Calculated properties

- Rh2O3 (R-3c), +3% biaxial strain in the (0001) plane, other dimensions held: DFT-PBEsol (remark: without LO-TO splitting) highest zone-center phonon frequency 558 cm-1
- AgRuOS (R3m): MACE-MPA-0 (machine-learned potential) (remark: without LO-TO splitting) highest zone-center phonon frequency 305 cm-1
- PbGeC2 (P-4m2), under uniaxial strain of +1% in the [110] direction: PET-OMat-S (machine-learned potential) (remark: without LO-TO splitting) highest zone-center phonon frequency 614 cm-1
- full-Heusler Li2NaSb (Fm-3m): DFT (LDA) (remark: without LO-TO splitting) highest zone-center phonon frequency 309 cm-1
- B3PAs2 (Imm2): DFT (r2SCAN) (remark: without LO-TO splitting) highest zone-center phonon frequency 780 cm-1
- cubic SZO (Pm-3m): PET-MAD-S 1.6 (machine-learned potential) (remark: without LO-TO splitting) highest zone-center phonon frequency 557 cm-1
- AuNi2 (I4/mmm): EAM (force field) (remark: without LO-TO splitting) highest zone-center phonon frequency 221 cm-1
- molybdomenite (lead selenite), +1.6% (001) biaxial strain: DFT (LDA) (remark: without LO-TO splitting) highest zone-center phonon frequency 750 cm-1